Computed values

ωB97M-V//ωB97X-D3(BJ) predicts that the NH<sub>2</sub>⁺ + TaF<sub>2</sub> + 2e⁻ fragmentation channel of gas-phase TaF<sub>2</sub>(NH<sub>2</sub>) under electron impact (remark: not checked against measurements; a ground state's spin is unsure) has a thermochemical threshold energy at 0 K of 15.75 eV.

PBE0-D3(BJ)//ωB97X-D3(BJ) gives the gas-phase dissociative electron attachment e⁻ + CFBrI → CFI⁻ + Br (remark: not checked against measurements) a thermochemical threshold energy at 0 K of 0.60 eV.

r2SCAN-D4//ωB97X-D3(BJ) gives the gas-phase dissociative ionization e⁻ + GaMe3(CO) → GaMe3⁺ + CO + 2 e⁻ (remark: not checked against measurements) a thermochemical threshold energy at 0 K of 8.55 eV.

PBE0-D3(BJ)//ωB97X-D3(BJ) gives the gas-phase dissociative electron attachment e⁻ + Sn(OH)(acac) → Sn(OH)⁻ + acac (acac: acetylacetonato) (remark: not checked against measurements) a thermochemical threshold energy at 0 K of 2.94 eV.

CCSD(T)//ωB97X-D3(BJ) predicts that the gas-phase dissociative electron attachment e⁻ + GaMe2(NCO) → GaMe2⁻ + NCO (remark: not checked against measurements) has a thermochemical threshold energy at 0 K of 3.73 eV.

CCSD(T)//ωB97X-D3(BJ) predicts that the gas-phase dissociative ionization e⁻ + GaCl(NH2) → GaCl⁺ + NH2 + 2 e⁻ (remark: not checked against measurements) has a thermochemical threshold energy at 0 K of 11.30 eV.

CCSD(T)//ωB97X-D3(BJ) gives the gas-phase dissociative electron attachment e⁻ + MeCp → C6H6 (SMILES CC1=CC=C[C]1) + H⁻ (parent molecule: methylcyclopentadienyl radical) (remark: not checked against measurements) a thermochemical threshold energy at 0 K of 4.13 eV.

B2GP-PLYP-D3(BJ)//ωB97X-D3(BJ) gives the gas-phase dissociative electron attachment e⁻ + GeMe3 → GeMe2 + CH3⁻ (remark: not checked against measurements; a structure keeps a stray imaginary mode) a thermochemical threshold energy at 0 K of 2.10 eV.

ωB97M-V//ωB97X-D3(BJ) predicts that the gas-phase dissociative ionization e⁻ + Si(vinyl)F → Si(vinyl)⁺ + F + 2 e⁻ (remark: not checked against measurements) has a thermochemical threshold energy at 0 K of 12.91 eV.

B2GP-PLYP-D3(BJ)//ωB97X-D3(BJ) gives the gas-phase electron-impact dissociative ionization e + InH<sub>3</sub> → InH<sub>2</sub>⁺ + H + 2e (remark: not checked against measurements) a thermochemical threshold energy at 0 K of 9.60 eV.

CCSD(T)//ωB97X-D3(BJ) gives the gas-phase dissociative ionization e⁻ + ZnMe2 → ZnMe + CH3⁺ + 2 e⁻ (remark: not checked against measurements) a thermochemical threshold energy at 0 K of 13.04 eV.

r2SCAN-D4//ωB97X-D3(BJ) gives the gas-phase dissociative electron attachment e⁻ + AlH(OMe)2 → AlH(OMe)⁻ + OCH3 (remark: not checked against measurements) a thermochemical threshold energy at 0 K of 3.63 eV.

ωB97M-V//ωB97X-D3(BJ) predicts that the gas-phase DEA reaction e⁻ + TiBr → Ti + Br⁻ (remark: not checked against measurements; a ground state's spin is unsure) has a thermochemical threshold energy at 0 K of 0.38 eV.

PBE0-D3(BJ)//ωB97X-D3(BJ) gives the gas-phase dissociative ionization e⁻ + SnCl4(NH3) → SnCl3(NH3)⁺ + Cl + 2 e⁻ (remark: not checked against measurements) a thermochemical threshold energy at 0 K of 10.37 eV.

r2SCAN-D4//ωB97X-D3(BJ) predicts that the gas-phase ion-pair formation e⁻ + Ti(OMe)4(OH2) → Ti(OMe)4⁻ + H2O⁺ + e⁻ (remark: not checked against measurements) has a thermochemical threshold energy at 0 K of 12.67 eV.

ωB97M-V//ωB97X-D3(BJ) predicts that the gas-phase ion-pair formation e⁻ + Sn(allyl)Me3 → Sn(allyl)Me2⁺ + CH3⁻ + e⁻ (remark: not checked against measurements) has a thermochemical threshold energy at 0 K of 8.99 eV.

ωB97M-V//ωB97X-D3(BJ) gives the gas-phase dissociative electron attachment e⁻ + MnBr(CO)5 → Mn(CO)5⁻ + Br (remark: not checked against measurements; far from the other functionals; the double hybrid and the other functionals disagree) a thermochemical threshold energy at 0 K of 0.63 eV.

r2SCAN-D4//ωB97X-D3(BJ) predicts that dissociative electron capture by gaseous B<sub>2</sub>(OH)<sub>4</sub> to form the HOBB(OH)<sub>2</sub>⁻ anion and neutral OH (parent molecule: tetrahydroxydiboron) (remark: not checked against measurements; a ground state's spin is unsure) has a thermochemical threshold energy at 0 K of 6.10 eV.

B2GP-PLYP-D3(BJ)//ωB97X-D3(BJ) gives the gas-phase dissociative electron attachment e⁻ + W(tBu)F5 → W(tBu)F4 + F⁻ (remark: not checked against measurements) a thermochemical threshold energy at 0 K of 0.89 eV.

ωB97M-V//ωB97X-D3(BJ) gives the reaction FeF<sub>2</sub>(CO)<sub>3</sub>(g) + e⁻ → FeF(CO)<sub>3</sub>⁺(g) + F⁻(g) + e⁻ (remark: not checked against measurements) a thermochemical threshold energy at 0 K of 8.26 eV.

r2SCAN-D4//ωB97X-D3(BJ) predicts that the gas-phase dissociative ionization e⁻ + Cu(CO)2 → Cu(CO) + CO⁺ + 2 e⁻ (remark: not checked against measurements) has a thermochemical threshold energy at 0 K of 15.43 eV.

r2SCAN-D4//ωB97X-D3(BJ) predicts that the gas-phase ion-pair formation e⁻ + ZrF3(NH2) → ZrF2(NH2)⁺ + F⁻ + e⁻ (remark: not checked against measurements) has a thermochemical threshold energy at 0 K of 10.40 eV.

ωB97M-V//ωB97X-D3(BJ) gives the gas-phase dissociative electron attachment e⁻ + HfEtCl3 → HfCl3⁻ + C2H5 (remark: not checked against measurements) a thermochemical threshold energy at 0 K of 1.86 eV.

ωB97M-V//ωB97X-D3(BJ) predicts that the gas-phase ion-pair dissociation e⁻ + RuCl2(CO) → RuCl(CO)⁺ + Cl⁻ + e⁻ (remark: not checked against measurements) has a thermochemical threshold energy at 0 K of 8.27 eV.